Simulation summary

- MgZn7O8 [P3m1]: r2SCAN bulk modulus 147 GPa
- Rh2AgZn3 [Cmmm, #65]: r2SCAN+rVV10 bulk modulus 171 GPa
- BiScO4 [Cmmm, #65]: r2SCAN bulk modulus 166 GPa
- SrAcRh [Pnma, #62]: r2SCAN bulk modulus 35 GPa
- In4Se3S [P63mc, #186]: r2SCAN+rVV10 bulk modulus 29 GPa
- Rh4Sb3Te5 [R3, #146]: r2SCAN bulk modulus 109 GPa
- stannite-type Cu2ZnSnSe4: r2SCAN+rVV10 bulk modulus 68 GPa
- Ag3V4O12 [P2/c, #13]: r2SCAN bulk modulus 44 GPa
- RuTa11N12 [R32]: r2SCAN bulk modulus 349 GPa
- AgCd2ScSe2S2 [Cm, #8]: r2SCAN+rVV10 bulk modulus 35 GPa
- alpha-NbO2 [I41/a, #88]: r2SCAN bulk modulus 237 GPa [lab value: bulk modulus 234.19 GPa (tetragonal, 296 K, isothermal, Hill average from single-crystal constants, ultrasonic pulse)]
- ScV3O9 [C2/c]: r2SCAN bulk modulus 34 GPa
- ZrCd7Sn8Sb8As8 [P1, #1]: r2SCAN+rVV10 bulk modulus 50 GPa
- Li2CaSiO4 [I-42m, #121]: r2SCAN bulk modulus 103 GPa
- CaCu2Sn2 [C2/m, #12]: r2SCAN bulk modulus 69 GPa
- LaNiSi2 [Cmcm, #63]: r2SCAN bulk modulus 115 GPa
- BiMg3Cr8F48 [P1, #1]: r2SCAN+U+rVV10 bulk modulus 24 GPa
- AgCd2InS4 [I-42m, #121]: r2SCAN+rVV10 bulk modulus 63 GPa
- BaCe2O4 [Pnma, #62]: r2SCAN+rVV10 bulk modulus 93 GPa
- Ti5Si3B [P63/mcm, #193]: r2SCAN bulk modulus 160 GPa
- Y2Cd [I4/mmm, #139]: r2SCAN bulk modulus 52 GPa
- NiRuGa2 [P4/mmm, #123]: r2SCAN bulk modulus 203 GPa
- K2HgGeTe4 [I-42m]: r2SCAN bulk modulus 19 GPa
- Bi2InTe4 [R-3m, #166]: LDA bulk modulus 47 GPa
- BaAl4S7 [Pmn21, #31]: r2SCAN bulk modulus 35 GPa
- RbAlF4 [P4/mbm, #127]: r2SCAN+rVV10 bulk modulus 57 GPa
- SrCa3Ag4 [Pmm2]: r2SCAN bulk modulus 36 GPa
- Sr8Al11MoO24Se2 [P1, #1]: r2SCAN bulk modulus 76 GPa
- Sr3ScCrO6 [R-3c, #167]: r2SCAN bulk modulus 123 GPa
- Zr3Cu4Ge4 [Immm, #71]: PBEsol bulk modulus 147 GPa
- TiAuAl [P63/mmc, #194]: r2SCAN bulk modulus 137 GPa
- Bi3AsTe3 [R3m]: r2SCAN+rVV10 bulk modulus 38 GPa